Computed values

amorphous In-Ga oxide (In:Ga = 1:5), O atom (neighbours Ga at 1.89 Å (which has 5 O), Ga at 2.00 Å (6 O), In at 2.12 Å (4 O), Ga at 2.25 Å (6 O); 4.35 Å from the defect) at an O vacancy holding one H (charge 0; as H on metal; the missing O was bonded to 3 Ga; nearest metals Ga at 1.8 Å, Ga at 1.9 Å, Ga at 2.2 Å, Ga at 3.3 Å and In at 3.9 Å) by LAK on r2SCAN geometries (remark: not checked against measurements; a learned potential made the glass; the structure isn't a minimum in HSE06; this form is never the stable one in HSE06) → ¹⁷O isotropic hyperfine coupling constant -88.0 MHz, ¹⁷O hyperfine coupling A_xx (smallest-magnitude principal value) -71.0 MHz, ¹⁷O HFC tensor principal value of intermediate magnitude -71.0 MHz, largest-magnitude ¹⁷O A-tensor principal component -123 MHz
amorphous Ga-Zn-O with Ga:Zn = 2:1, O atom (neighbours Ga at 1.85 Å (which has 4 O), Ga at 1.89 Å (4 O), Ga at 1.89 Å (3 O); 3.06 Å from the defect) at an O vacancy holding one H (charge 0; as H on metal; the missing O was bonded to 3 Ga; nearest metals Ga at 1.6 Å, Ga at 2.1 Å, Ga at 2.1 Å, Zn at 3.4 Å and Ga at 3.5 Å) by HSE06 on r2SCAN geometries (remark: not checked against measurements; a learned potential made the glass; this form is never the stable one in HSE06) → ¹⁷O isotropic hyperfine coupling constant -73.1 MHz, ¹⁷O hyperfine coupling A_xx (smallest-magnitude principal value) -64.3 MHz, ¹⁷O HFC tensor principal value of intermediate magnitude -64.7 MHz, largest-magnitude ¹⁷O A-tensor principal component -90.2 MHz
InGaZnO4 (amorphous, low density, 4.75 g/cm³), O atom (neighbours Ga at 1.84 Å (which has 4 O), In at 2.16 Å (3 O), In at 2.19 Å (6 O); 2.89 Å from the defect) at an O vacancy (charge +1; the missing O was bonded to 2 In and 1 Zn; nearest metals In at 2.1 Å, Zn at 2.5 Å, In at 2.5 Å, Ga at 3.1 Å and Ga at 3.6 Å) by r²SCAN (remark: not checked against measurements; a learned potential made the glass; this form is never the stable one in HSE06) → ¹⁷O isotropic hyperfine coupling constant -104 MHz, ¹⁷O hyperfine coupling A_xx (smallest-magnitude principal value) -93.0 MHz, ¹⁷O HFC tensor principal value of intermediate magnitude -94.0 MHz, largest-magnitude ¹⁷O A-tensor principal component -124 MHz
amorphous Ga-Zn-O with Ga:Zn = 1:5, O atom (neighbours Zn at 1.92 Å (which has 3 O), Zn at 1.94 Å (4 O), Zn at 1.97 Å (4 O), Zn at 2.04 Å (5 O); 2.49 Å from the defect) at interstitial H (charge 0; as H on metal; nearest metals Zn at 1.8 Å, Zn at 1.8 Å, Zn at 2.6 Å, Zn at 2.7 Å and Zn at 3.1 Å) by LAK on r2SCAN geometries (remark: a learned potential made the glass; the structure isn't a minimum in HSE06; this form is never the stable one in HSE06) → ¹⁷O isotropic hyperfine coupling constant -21.3 MHz, ¹⁷O hyperfine coupling A_xx (smallest-magnitude principal value) 3.4 MHz, ¹⁷O HFC tensor principal value of intermediate magnitude 3.7 MHz, largest-magnitude ¹⁷O A-tensor principal component -71.0 MHz
amorphous In-Ga-Zn-O (In:Ga:Zn = 5:1:3), O atom (neighbours Zn at 2.02 Å (which has 5 O), In at 2.15 Å (6 O), In at 2.22 Å (6 O), In at 2.22 Å (6 O); 2.43 Å from the defect) at interstitial H (charge 0; as H on metal; nearest metals Zn at 1.7 Å, In at 2.7 Å, In at 2.9 Å, Zn at 2.9 Å and In at 3.5 Å) by HSE06 on r2SCAN geometries (remark: a learned potential made the glass; the structure isn't a minimum in HSE06; this form is never the stable one in HSE06) → ¹⁷O isotropic hyperfine coupling constant -42.9 MHz, ¹⁷O hyperfine coupling A_xx (smallest-magnitude principal value) -24.0 MHz, ¹⁷O HFC tensor principal value of intermediate magnitude -24.3 MHz, largest-magnitude ¹⁷O A-tensor principal component -80.3 MHz
amorphous In-Ga-Zn-O (In:Ga:Zn = 1:1:2), O atom (neighbours Ga at 1.80 Å (which has 4 O), In at 2.12 Å (4 O), Zn at 2.17 Å (4 O), Zn at 2.32 Å (4 O); 2.92 Å from the defect) at an O vacancy (charge +1; the missing O was bonded to 1 In and 2 Zn; nearest metals Zn at 2.0 Å, Zn at 2.3 Å, In at 2.3 Å, Ga at 3.3 Å and Ga at 3.5 Å) by HSE06 on r2SCAN geometries (remark: not checked against measurements; a learned potential made the glass; it may ionize in a larger cell; this form is never the stable one in HSE06) → ¹⁷O isotropic hyperfine coupling constant -61.2 MHz, ¹⁷O hyperfine coupling A_xx (smallest-magnitude principal value) -51.2 MHz, ¹⁷O HFC tensor principal value of intermediate magnitude -51.3 MHz, largest-magnitude ¹⁷O A-tensor principal component -81.1 MHz
amorphous In-Ga-Zn oxide (In:Ga:Zn = 1:1:4), O atom (neighbours Ga at 1.81 Å (which has 3 O), Zn at 2.02 Å (5 O), In at 2.14 Å (5 O); 2.98 Å from the defect) at an O vacancy (charge +1; the missing O was bonded to 2 Ga and 1 Zn; nearest metals Ga at 1.6 Å, Zn at 1.8 Å, Ga at 2.0 Å, Ga at 3.3 Å and Ga at 3.4 Å) by HSE06 on r2SCAN geometries (remark: not checked against measurements; a learned potential made the glass; it may ionize in a larger cell; this form is never the stable one in HSE06) → ¹⁷O isotropic hyperfine coupling constant -34.0 MHz, ¹⁷O hyperfine coupling A_xx (smallest-magnitude principal value) -21.2 MHz, ¹⁷O HFC tensor principal value of intermediate magnitude -21.5 MHz, largest-magnitude ¹⁷O A-tensor principal component -59.4 MHz
amorphous In-Ga-Zn-O (In:Ga:Zn = 2:1:1), O atom (neighbours Zn at 1.95 Å (which has 4 O), In at 2.27 Å (4 O), In at 2.30 Å (6 O), In at 2.35 Å (6 O); 3.31 Å from the defect) at an O vacancy (charge +1; the missing O was bonded to 2 In and 1 Ga; nearest metals In at 2.0 Å, In at 2.1 Å, Ga at 2.8 Å, Zn at 3.7 Å and Ga at 3.8 Å) by HSE06 on r2SCAN geometries (remark: not checked against measurements; a learned potential made the glass; this form is never the stable one in HSE06) → ¹⁷O isotropic hyperfine coupling constant -40.6 MHz, ¹⁷O hyperfine coupling A_xx (smallest-magnitude principal value) -30.5 MHz, ¹⁷O HFC tensor principal value of intermediate magnitude -30.6 MHz, largest-magnitude ¹⁷O A-tensor principal component -60.7 MHz
amorphous In-Ga-O with In:Ga = 1:2, O atom (neighbours Ga at 1.86 Å (which has 5 O), Ga at 1.90 Å (5 O), In at 2.12 Å (4 O); 3.18 Å from the defect) at an O vacancy (charge +1; the missing O was bonded to 1 In and 3 Ga; nearest metals In at 2.0 Å, Ga at 2.1 Å, Ga at 2.2 Å, Ga at 2.4 Å and Ga at 3.1 Å) by HSE06 on r2SCAN geometries (remark: not checked against measurements; a learned potential made the glass; this form is never the stable one in HSE06) → ¹⁷O isotropic hyperfine coupling constant -88.0 MHz, ¹⁷O hyperfine coupling A_xx (smallest-magnitude principal value) -75.0 MHz, ¹⁷O HFC tensor principal value of intermediate magnitude -75.0 MHz, largest-magnitude ¹⁷O A-tensor principal component -113 MHz
amorphous In-Ga oxide (In:Ga = 3:1), O atom (neighbours Ga at 1.90 Å (which has 3 O), In at 2.14 Å (5 O), In at 2.23 Å (6 O), In at 2.49 Å (6 O); 2.81 Å from the defect) at an O vacancy (charge +1; the missing O was bonded to 2 In and 1 Ga; nearest metals Ga at 2.0 Å, In at 2.3 Å, In at 2.4 Å, Ga at 2.9 Å and In at 3.5 Å) by r²SCAN (remark: not checked against measurements; a learned potential made the glass; it may ionize in a larger cell; this form is never the stable one in HSE06) → ¹⁷O isotropic hyperfine coupling constant -66.9 MHz, ¹⁷O hyperfine coupling A_xx (smallest-magnitude principal value) -61.2 MHz, ¹⁷O HFC tensor principal value of intermediate magnitude -61.5 MHz, largest-magnitude ¹⁷O A-tensor principal component -77.9 MHz
amorphous In-Zn-O with In:Zn = 2:1, O atom (neighbours Zn at 2.09 Å (which has 5 O), Zn at 2.14 Å (5 O), In at 2.22 Å (6 O), In at 2.25 Å (5 O); 2.76 Å from the defect) at an O vacancy holding one H (charge 0; as H on metal; the missing O was bonded to 3 In; nearest metals In at 2.0 Å, In at 2.0 Å, In at 2.7 Å, In at 3.4 Å and In at 3.5 Å) by HSE06 on r2SCAN geometries (remark: not checked against measurements; a learned potential made the glass; it may ionize in a larger cell; this form is never the stable one in HSE06) → ¹⁷O isotropic hyperfine coupling constant -40.3 MHz, ¹⁷O hyperfine coupling A_xx (smallest-magnitude principal value) -31.1 MHz, ¹⁷O HFC tensor principal value of intermediate magnitude -31.6 MHz, largest-magnitude ¹⁷O A-tensor principal component -58.3 MHz
amorphous In-Ga-Zn-O (In:Ga:Zn = 1:3:2), O atom (neighbours Ga at 1.82 Å (which has 3 O), Ga at 1.87 Å (4 O), Zn at 1.96 Å (4 O); 2.89 Å from the defect) at an O vacancy (charge +1; the missing O was bonded to 3 Ga; nearest metals Ga at 1.7 Å, Ga at 1.9 Å, Ga at 2.2 Å, Ga at 3.4 Å and Ga at 3.5 Å) by LAK on r2SCAN geometries (remark: not checked against measurements; a learned potential made the glass; this form is never the stable one in HSE06) → ¹⁷O isotropic hyperfine coupling constant -37.8 MHz, ¹⁷O hyperfine coupling A_xx (smallest-magnitude principal value) -25.9 MHz, ¹⁷O HFC tensor principal value of intermediate magnitude -26.2 MHz, largest-magnitude ¹⁷O A-tensor principal component -61.4 MHz
amorphous In-Zn-O with In:Zn = 1:1, O atom (neighbours Zn at 1.98 Å (which has 5 O), Zn at 2.02 Å (4 O), Zn at 2.02 Å (4 O), In at 2.16 Å (5 O); 2.42 Å from the defect) at interstitial H (charge 0; as H on metal; nearest metals Zn at 1.7 Å, In at 2.1 Å, In at 2.4 Å, In at 3.0 Å and In at 3.3 Å) by HSE06 on r2SCAN geometries (remark: a learned potential made the glass; the structure isn't a minimum in HSE06; this form is never the stable one in HSE06) → ¹⁷O isotropic hyperfine coupling constant -25.8 MHz, ¹⁷O hyperfine coupling A_xx (smallest-magnitude principal value) -0.1 MHz, ¹⁷O HFC tensor principal value of intermediate magnitude 0.1 MHz, largest-magnitude ¹⁷O A-tensor principal component -77.4 MHz
amorphous In-Ga-Zn-O (In:Ga:Zn = 1:2:1), O atom (neighbours Zn at 2.10 Å (which has 4 O), In at 2.13 Å (6 O), In at 2.17 Å (4 O), In at 2.18 Å (6 O); 3.39 Å from the defect) at an O vacancy (charge +1; the missing O was bonded to 1 In and 2 Zn; nearest metals Zn at 1.8 Å, In at 1.8 Å, Zn at 1.9 Å, Ga at 3.5 Å and Ga at 3.7 Å) by HSE06 on r2SCAN geometries (remark: not checked against measurements; a learned potential made the glass; this form is never the stable one in HSE06) → ¹⁷O isotropic hyperfine coupling constant -68.9 MHz, ¹⁷O hyperfine coupling A_xx (smallest-magnitude principal value) -57.9 MHz, ¹⁷O HFC tensor principal value of intermediate magnitude -58.2 MHz, largest-magnitude ¹⁷O A-tensor principal component -90.7 MHz
amorphous Ga2O3, O atom (neighbours Ga at 1.84 Å (which has 4 O), Ga at 1.92 Å (5 O), Ga at 1.93 Å (3 O); 2.7 Å from the defect) at an O vacancy (charge +1; the missing O was bonded to 3 Ga; nearest metals Ga at 1.9 Å, Ga at 2.3 Å, Ga at 2.5 Å, Ga at 2.7 Å and Ga at 2.9 Å) by LAK on r2SCAN geometries (remark: not checked against measurements; a learned potential made the glass; the structure isn't a minimum in HSE06; this form is never the stable one in HSE06) → ¹⁷O isotropic hyperfine coupling constant -125 MHz, ¹⁷O hyperfine coupling A_xx (smallest-magnitude principal value) -115 MHz, ¹⁷O HFC tensor principal value of intermediate magnitude -115 MHz, largest-magnitude ¹⁷O A-tensor principal component -145 MHz
amorphous In-Ga-Zn-O (In:Ga:Zn = 2:1:2), O atom (neighbours Ga at 1.86 Å (which has 4 O), Zn at 1.94 Å (3 O), Zn at 2.05 Å (4 O), Zn at 2.06 Å (4 O); 2.91 Å from the defect) at an O vacancy (charge +1; the missing O was bonded to 2 In and 2 Zn; nearest metals Zn at 1.8 Å, Zn at 1.9 Å, In at 2.2 Å, In at 2.6 Å and Ga at 3.3 Å) by r²SCAN (remark: not checked against measurements; a learned potential made the glass; it may ionize in a larger cell; this form is never the stable one in HSE06) → ¹⁷O isotropic hyperfine coupling constant -60.8 MHz, ¹⁷O hyperfine coupling A_xx (smallest-magnitude principal value) -52.0 MHz, ¹⁷O HFC tensor principal value of intermediate magnitude -52.0 MHz, largest-magnitude ¹⁷O A-tensor principal component -78.5 MHz